Task: estimate the HSE result for monoclinic Ba₂La₂Ag₂SeS₅ (Cm, #8).
Answer: computed smallest valence-to-conduction band gap at the same k-point 2.180 eV

Task: estimate the SCAN result for monoclinic Rb₂Li₂SnO₄ (C2/m, #12).
Answer: CBM effective mass 0.41 mₑ

Task: estimate the GGA-PBEsol result for YIn2ScO6 (P1) (remark: without LO-TO splitting).
Answer: highest optical phonon frequency at Γ 643 cm⁻¹

Task: estimate the vdW-DF-C09 result for tetragonal BaMg₂P₂ (I4/mmm, #139).
Answer: computed VBM–CBM gap 0.68 eV